First-principles data

According to ωB97M-V//ωB97X-D3(BJ), gaseous ReH (name: rhenium monohydride) has a rhenium 6s content of the orbital vacated by vertical electron removal of 70 %, a rhenium 5d content of the orbital vacated by vertical electron removal of 28 % and an rms radius of the orbital vacated by ionization without geometry relaxation of 1.7 Å.
According to r2SCAN+rVV10, an orthorhombic (Pca2_1) Hf0.5Zr0.5O2(001) ferroelectric capacitor with W(110) electrodes at zero bias (8 cation planes thick, ordered alloy, bcc W strained to fit the film, abrupt single-domain model, polarization counted from cubic fluorite, with 1/2 O added and 1/2 H added for each outermost cation at its top interface, polarized away from the top interface, at the interface that the polarization points away from) (remark: not checked against measurements) has an area-normalised count of contacts from film hafnium to electrode tungsten of 11.4 per nm², a shortest Hf(film)–W(electrode) distance of 3.15 Å, an average Hf–W contact length (Hf in the film, W in the electrode) of 3.57 Å, an area-normalised count of contacts from film zirconium to electrode tungsten of 13.9 per nm², a shortest Zr(film)–W(electrode) distance of 3.21 Å and an average Zr–W contact length (Zr in the film, W in the electrode) of 3.67 Å.